Calculated properties

## O vacancy with added NH near the interface of HfO2/SiO2 on Si(001) (model 2), 0.0 Å into the Si from interface 1, the upper (001) face of Si against SiO2
TASK results
remark: one site in one model; one charge is only metastable; the passivant doesn't stay bonded at the defect; the same calculation in HSE06 missed its lab check
(+1/0) charge transition level above the Si VBM: -1.59 eV
(0/-1) charge transition level above the Si VBM: 2.69 eV
(0/-2) charge transition level above the Si VBM: 1.89 eV
(-1/-2) charge transition level above the Si VBM: 1.09 eV

## Si dangling bond with two Si back bonds and one O back bond near the Si(001)/HfO2 interface after S addition, 0.5 Å into the Si from interface 1, the upper (001) face of Si against HfO2
HSE06 hybrid DFT results
remark: one site in one model; a metastable level; a lower structure may be missing; the passivant also bonds to other atoms; the defect moves or rebonds away from this site; this method missed its lab check
(+1/0) charge transition level above the Si VBM: 0.42 eV

## P on Si's site with added H near the interface of Si2N2O on Si(001), 3.5 Å into the Si from interface 1
r2SCAN meta-GGA results
remark: one site in one model; an unsure charge correction; the same calculation in HSE06 missed its lab check
(+2/+1) charge transition level above the Si VBM: 0.41 eV

## O vacancy near the interface of Hf0.5Zr0.5O2 on SiO2 on Si(001), 0.1 Å into the amorphous SiO2 from interface 2, the first interface of SiO2 with Hf0.5Zr0.5O2, at a site bonded to 1 Hf + 1 Si + 1 Zr
r2SCAN meta-GGA results
remark: one site in one model; not converged with the cell's size; the same calculation in HSE06 missed its lab check
(+2/+1) charge transition level above the Si VBM: 0.67 eV

## Si vacancy near the Si3N4/Si(001) interface, 9.3 Å into the Si from interface 1, at a site bonded to 4 Si
HISS results
remark: one site in one model; one charge is only metastable; the same calculation in HSE06 missed its lab check
(+2/+1) charge transition level above the Si VBM: -0.02 eV

## Si4O5N2/Si(001), Si dangling bond (backed by three Si, a model of the Pb1 centre) with Al in place of the Si near the interface, 1.1 Å into the Si from interface 2
TASK results
remark: one site in one model; one charge is only metastable; the same calculation in HSE06 missed its lab check
(+1/0) charge transition level above the Si VBM: -0.47 eV

## an O vacancy with added N near the interface of SiO2 on Si(001) (model 3), 1.8 Å into the amorphous SiO2 from interface 1
HISS results
remark: one site in one model; one charge is only metastable; includes a wider rearrangement of the stack; the defect moves or rebonds away from this site; its depth differs with its charge; the same calculation in HSE06 missed its lab check
(0/-1) charge transition level above the Si VBM: 1.49 eV

## Si vacancy near the interface of ZrO2/SiO2 on (001)-oriented Si, 7.2 Å into the Si from interface 1, the upper (001) face of Si against SiO2, at a site bonded to 4 Si
HSE06 hybrid DFT results
remark: one site in one model; one charge is only metastable; a nearby site is lower; a lower state of another sort isn't counted; this method missed its lab check
(+2/+1) charge transition level above the Si VBM: -0.10 eV
depth of the (+2/+1) transition level below the Si conduction band edge: 1.23 eV
E(+2/+1) − EV, with EV of amorphous SiO2: 3.88 eV
Ec − E(+2/+1), amorphous SiO2: 3.59 eV
E(+2/+1) − EV, with EV of amorphous ZrO2: 3.00 eV
Ec − E(+2/+1), amorphous ZrO2: 2.06 eV